Simulation summary

* (110)-oriented silicon in which every top surface atom carries one H atom, etch step (*Si)(*SiH)2Si(OH) + H2O(g) + H2O(g) → (*Si)(*SiH)Si(OH)2 + *SiH2 + H2O(g) (H2O breaking the Si-Si chain bond, with a second H2O as the proton's relay), 1.25 nm² surface cell: r2SCAN+rVV10 zero-point energy correction to the barrier relative to the adsorbed reactant -0.12 eV, zero-point energy correction to the TS energy with respect to the isolated reactants 0.07 eV, change in zero-point energy on co-adsorption of the two molecules before they react 0.19 eV, ZPE contribution to the overall reaction energy (reactants and products both separated) 0.05 eV
* α-cristobalite SiO2(101) at a single-silanol coverage of 4.9 groups/nm², etch step (*O)3ZrF + HCl(g) → (*O)2ZrClF···*OH (HCl adding across the Zr-O back bond; Zr in place of the reacting Si atom), 1.63 nm² surface cell: r2SCAN+rVV10 (remark: a lower adsorbed state, with the proton already passed, may exist) zero-point energy correction to the barrier relative to the adsorbed reactant -0.04 eV, vibrational zero-point correction to ΔE_ads of the unreacted molecule 0.05 eV
* H/Ge(100)-(2×1) with H-Ge-Ge-H dimers, etch step (*Ge)2(*GeH)GeH + H2O(g) → (*Ge)2(*GeH)Ge(OH) + H2(g) (H2O replacing H), 1.28 nm² surface cell: r2SCAN+rVV10 zero-point energy correction to the barrier relative to the adsorbed reactant -0.11 eV, zero-point energy correction to the TS energy with respect to the isolated reactants -0.07 eV, vibrational zero-point correction to ΔE_ads of the unreacted molecule 0.04 eV, ZPE contribution to the overall reaction energy (reactants and products both separated) -0.15 eV
* (100)-(2×1) Si0.5Ge0.5 with one H on each dimer atom, etch step (*Ge)2(*SiH)GeH + H2O(g) + H2O(g) → (*Ge)2(*SiH)Ge(OH) + H2(g) + H2O(g) (H2O replacing H, with a second H2O as the proton's relay), 1.22 nm² surface cell: r2SCAN+rVV10 (remark: one random arrangement of the alloy) ZPE correction to the activation energy from the adsorbed state -0.12 eV, ZPE correction to the transition-state energy (vs. separated reactants) 0.01 eV, ZPE correction to the co-adsorption energy of the two molecules in the pre-reaction state 0.13 eV, zero-point contribution to the reaction energy with reactants and products both at infinite separation -0.15 eV